First-principles data

- C (space group Fd-3m), Mg on C's site, charge 0, spin 1, about C3v symmetry, nucleus: C with 3 C at 1.48 to 1.49 Å and 1 Mg at 1.86 Å, with the most spin, mean of 3 alike: HSE06 ¹³C hyperfine A-tensor eigenvalue closest to zero 5.23 MHz, intermediate-magnitude principal value of the ¹³C hyperfine tensor 5.75 MHz, principal ¹³C hyperfine coupling constant of largest magnitude 83.3 MHz, core-polarization contribution to the ¹³C isotropic hyperfine coupling constant -30.6 MHz
- 4H-SiC, Zn replacing Si, 4H polytype, charge -1, spin 1/2, on the hexagonal site of Si, about Cs symmetry, nucleus: C with 4 Si at 1.88 to 1.89 Å, 2.94 Å from the atom with the most spin: HSE06 ¹³C hyperfine A-tensor eigenvalue closest to zero 5.84 MHz, intermediate-magnitude principal value of the ¹³C hyperfine tensor 6.13 MHz, principal ¹³C hyperfine coupling constant of largest magnitude 18.0 MHz, core-polarization contribution to the ¹³C isotropic hyperfine coupling constant -4.21 MHz